## amorphous In-Ga-Zn oxide (In:Ga:Zn = 2:1:2), O atom (bonded to 3 Zn; 3.94 Å from the defect) at interstitial H (charge +1; as a hydroxyl; nearest metals In at 2.5 Å, Ga at 2.7 Å, In at 2.7 Å, In at 2.9 Å and Ga at 2.9 Å)
LAK on r2SCAN geometries results
remark: such values missed their lab check; a learned potential made the glass
quadrupole coupling C_Q of ¹⁷O: 3.46 MHz

## electron-impact dissociative attachment of ZrCl₃(NCO) gas forming ZrCl₂(NCO) and Cl⁻
r2SCAN-D4//ωB97X-D3(BJ) results
remark: not checked against measurements
thermochemical threshold energy at 0 K: 1.42 eV

## gas-phase reaction AlMe2(nPr) → AlHMe2 + propene
ωB97M(2)//PBE0-D3(BJ) results
remark: the same calculation in ωB97M-V missed its lab check
activation enthalpy at 298 K (one step): 120.4 kJ/mol

## the aqueous cleavage of the Si-H bond of SiH(SiH3)2-H (a cluster model of silicon) by OH⁻, 1 further explicit water, etchant at 1 mol/L, associative path
LC-ωPBE-D3(BJ)/SMD//B3LYP-D4 results
remark: this method missed its lab check; with so few waters the separated reactants lie too high, so the etchant seems too reactive
Gibbs energy barrier at 25 °C (largest rise from the reactants or any minimum reached first): 48.4 kJ/mol
log10 of the Eyring rate per bond in s⁻¹ (25 °C, 1 mol/L of etchant): 4.3

## third transition state in the aqueous cleavage of the Si-O bond of Si(C3H7)(OH)2-OSiH3 (a cluster model of a low-k film or a silane's monolayer) by HF with H3O⁺, 3 further explicit waters, etchant at 1 mol/L, its parts already together, associative path; at this point: Si-O breaks
B3LYP-D4/C-PCM results
Si-O distance (bond to the leaving group): 2.276 Å
magnitude of the imaginary frequency: 117 cm-1

## Si(100)-(2×1):H with one H bonded to each Si of every dimer, cell's unreacted Si-H bonds (7, held in place) around the step Si-H* + Hf(NEtMe)4 → Si-NEtMe* + HfH(NEtMe)3, 1.2 nm² per periodic cell
PBEsol Born charges results
remark: not checked against measurements; rough, from few k-points
summed infrared intensity of their stretches (before the step, field normal to the surface): 95 km/mol

## gas-phase ion-pair formation e⁻ + C6H5Cl → C6H4Cl⁺ (SMILES Clc1[c]cccc1) + H⁻ + e⁻, parent molecule: chlorobenzene
CCSD(T)//ωB97X-D3(BJ) results
remark: not checked against measurements
thermochemical threshold energy at 0 K: 12.84 eV

## macedonite (PbTiO₃), Ru interstitial (Ruᵢ)
HSE06 results
remark: a lower state may be missing; this method missed its lab check on levels
zero phonon line (hole capture at charge 0): 1.74 eV
relaxation energy (hole capture at charge 0): 0.46 eV
mean phonon energy (hole capture at charge 0): 48 meV
lower bound on the Huang Rhys factor (hole capture at charge 0): 9.6
classical barrier to nonradiative capture (hole capture at charge 0): 0.90 eV
emission peak if radiative (hole capture at charge 0): 1.28 eV

## otherwise bare GaN(10-10), reaction H* + H* → H2(g) (recombinative desorption) at two bonded surface atoms (Al-H and N-H), in-plane supercell area 1.32 nm²
transition-state theory on rev-vdW-DF2//r2SCAN+rVV10 results
remark: r2SCAN+rVV10 missed its lab check on barriers
log10 of the rate constant of crossing the barrier in s⁻¹ (700 °C): 4.2
log10 of the rate constant of crossing the barrier in s⁻¹ (900 °C): 5.7
log10 of the rate constant of crossing the barrier in s⁻¹ (1100 °C): 6.9

## dissociative attachment of a free electron to CH₃OO (gas phase, products OCH₃⁻ and O), parent molecule: methylperoxyl radical
PBE0-D3(BJ)//ωB97X-D3(BJ) results
remark: not checked against measurements
thermochemical threshold energy at 0 K: 1.22 eV

## amorphous phase of In-Ga-Zn-O with 5:1:6 cation stoichiometry, In atom (neighbours O at 2.01, 2.04, 2.22 and 2.51 Å; H at 1.89 Å; nearest metal In at 3.22 Å; 1.89 Å from the defect) at an O vacancy holding one H (charge +1; as H on metal; the missing O was bonded to 2 In and 2 Zn; nearest metals Zn at 2.0 Å, In at 2.2 Å, Zn at 2.2 Å, In at 2.3 Å and Ga at 3.7 Å)
r2SCAN results
remark: such values missed their lab check, which had only other elements; a learned potential made the glass
quadrupole coupling C_Q of ¹¹⁵In: -430 MHz
field-gradient asymmetry η: 0.20

## one W atom on free-standing pristine monolayer h-BN, at 2% biaxial tension, at the energy maximum along the penetration reaction coordinate
r2SCAN+rVV10 results
remark: the top is a crossing of two electronic states
distance from the sheet's mid-plane: 1.04 Å
Bader charge of W: 1.10 e
Hirshfeld moment of W: 1.17 μB
net spin moment: 2 μB
shortest W-N distance: 1.93 Å
shortest W-B distance: 2.00 Å

## Mo3Al in Pm-3n, 0.2 at.% excess Mo
r2SCAN + transition-state theory with r2SCAN vibrations results
remark: this method missed its lab check on diffusion in compounds; a lower path may exist
Arrhenius activation energy at 300 °C of the net-transport (not tracer) diffusivity of Al: 5.93 eV
log10 of the net-transport (not tracer) diffusivity of Al in cm²/s at 100 °C: -81.5
log10 of the net-transport (not tracer) diffusivity of Al in cm²/s at 300 °C: -53.7
log10 of the net-transport (not tracer) diffusivity of Al in cm²/s at 400 °C: -46.0
prefactor of the net-transport (not tracer) diffusivity of Al: 0.03 cm²/s
activation volume of the net-transport (not tracer) diffusivity of Al: 0.76 atomic volumes

## polar o-ZrO₂ co-doped on the cation sublattice with Lu (3.12%) and Ta (3.12%), σ = 0, single SQS configuration, Zr₃₀LuTaO₆₄
r2SCAN+rVV10 results
mean static permittivity (at fixed strain): 25.0
static permittivity along the long axis a (at fixed strain): 21.5
static permittivity along b (at fixed strain): 27.0
static permittivity along the polar axis c (at fixed strain): 26.6

## dissociative attachment of a free electron to B₂Br₄ (gas phase, products BBr₂BBr⁻ and Br), parent molecule: diboron tetrabromide
CCSD(T)//ωB97X-D3(BJ) results
remark: not checked against measurements; a ground state's spin is unsure
thermochemical threshold energy at 0 K: 2.04 eV

## Al in No. 225, Ti on one Al site paired with S displaced from the center of a second, vacant Al site, 108-atom host supercell
PBEsol on rescaled r2SCAN geometries results
remark: the same calculation in r2SCAN missed its lab check on indium's pairs in Cu and Ag; takes r2SCAN's k-mesh correction, which is too large for this functional; may include binding to the vacancy beside S; the interaction reaches far, so further shells and periodic images may matter
binding energy (of the most stable configuration found, positive if they attract): 0.226 eV

## CoH(PF₃)₃* → Co(PF₃)₃* + H* on Co/Si-terminated CoSi(100)
harmonic transition-state theory on r2SCAN+rVV10//rev-vdW-DF2 results
remark: the same calculation in rev-vdW-DF2 missed its lab check on barriers; the energy of spin polarization is rev-vdW-DF2's; the slab's lower magnetic state isn't used
log10 of the forward rate constant in s⁻¹ (200 °C): 10.1
log10 of the forward rate constant in s⁻¹ (300 °C): 10.7
log10 of the forward rate constant in s⁻¹ (400 °C): 11.0

## an adatom of Pt on free-standing monolayer 2H-MoSe2
HSE06 results
remark: such values missed their lab check
transition level above valence band (+1/0): -0.16 eV
transition level below conduction band (+1/0): 2.13 eV
transition level relative to the vacuum level (+1/0): -5.88 eV

## isolated Ru adatom at the B step of Ru(0001) (triangular microfacet) whose edge row has Al in every third site
r2SCAN+rVV10 results
remark: the program warned about an electronic state; functionals disagree on its spin; the slab's magnetism may be an artefact; the added element's arrangement is assumed
energy at the step's foot relative to the terrace: -0.578 eV

## amorphous Al2O3 with 7.2 OH per nm², reaction O-[C3H9Si]* + MoO2Cl2 → O-MoOCl2(O[C3H9Si])* at a full inhibitor layer of chlorotrimethylsilane (bound by SiMe3Cl + H* → SiC3H9* + HCl; 2.7 per nm²), 1.11 nm² cell
optB88-vdW//r2SCAN+rVV10 results
remark: not checked against measurements; one patch of a glass that a learned potential made; the slab has a lower form
transition-state energy (relative to the separated reactants): 0.76 eV
activation barrier (from the adsorbed state): 1.46 eV
reaction energy (from the separated reactants to the adsorbed products): -0.50 eV

## surface reaction SiH₂Cl₂_ads → SiH₂Cl_ads + Cl_ads on single-crystal Mo(111)
r2SCAN+rVV10//rev-vdW-DF2 results
remark: the same calculation in rev-vdW-DF2 missed its lab check; it probably has a faster way to split
activation barrier from the adsorbed reactant: 0.05 eV
energy of the transition state relative to the gas-phase reactant: -2.19 eV

## RuO4 adsorbed on amorphous SiO2 with 4.1 OH per nm², coverage 0.69 per nm², intact
ωB97M-V//r2SCAN+rVV10 results
remark: the same calculation in r2SCAN+rVV10 missed its lab check; one small patch, and a learned potential made the glass; the surface is metastable, as it has a lower form
adsorption energy (negative if bound): -0.62 eV

## periclase (MgO), Cl interstitial (Clᵢ)
r2SCAN results
remark: the guest may have taken a host atom's site
distance from the Cl atom to its nearest neighbour, Mg (charge +1): 2.32 Å

## tetragonal (P42/nmc) ZrO2 with Ce on 6.25% of the cation sites, clamped to the polar phase's (111) plane at +3% biaxial strain, in its own lowest orientation, one quasi-random Zr30Ce2O64 cell
r2SCAN results
remark: the same calculation in r2SCAN+rVV10 missed its lab check; the tetragonal cell is distorted, and is tetragonal only on average
energy relative to the polar Pca21 film: -1.2 meV per formula unit